crystal	symmetry	theory	result
tetragonal Nb14VPt	#123	r2SCAN	size of the spin moment per vanadium atom with spin-orbit interaction included 1.32 Bohr magnetons
monoclinic Ba6PtP	#12	r²SCAN+rVV10	computed energy gap 0.00 eV
monoclinic BaBiSb	#11	r²SCAN+rVV10	absorptance averaged over the solar spectrum in the opaque limit 53 %; luminous transmittance of a 10 nm thick film 25 %; hyperbolic bandwidth 0.00 eV; average imaginary part of the interband relative permittivity (800–2500 nm) 17
monoclinic Y4Pt3Ag	#6	r2SCAN	rigidity modulus 31.4 GPa; Young's modulus 85.2 GPa; Poisson's ratio ν 0.36; calculated density 9.63 g/cm^3; bulk modulus under hydrostatic loading 97.6 GPa; universal anisotropy index A^U 0.31
PaU2O6	Immm	r²SCAN+U	minimum protactinium–oxygen bond distance d_min 2.31 Å; minimum uranium–oxygen bond distance d_min 2.38 Å
monoclinic C14H8Br2S2	#15	r²SCAN+rVV10	average Bader volume of C 10.0 Å³; average Bader volume of H 6.1 Å³; average Bader volume of S 23.3 Å³; average Bader volume of Br 36.6 Å³
orthorhombic Sc8CoAl2	#71	r2SCAN	unscreened plasma frequency 2.32 eV; RMS Fermi velocity 2.38 ×10⁵ m/s; product of resistivity and mean free path 23.0 ×10⁻¹⁶ Ω m²; ħω_p,min 1.86 eV; largest principal value of ωp 2.68 eV; figure of merit ρλ along the optimal transport axis 17.7 ×10⁻¹⁶ Ω m²
Sr3ZnAl4O10	Pca21	r²SCAN shifted to the HSE06 gap	index of refraction along a at a wavelength of 589 nm 1.70; refractive index nb at 589 nm 1.69; c-axis refractive index at 589 nm 1.68